DFT results

[r2SCAN+rVV10] BaMg2PdH8 in P-3m1: volume = 10.9 Å³/atom
[DD-r2SCANH] brannerite-type MgV2O6 in No. 12: computed band gap = 4.63 eV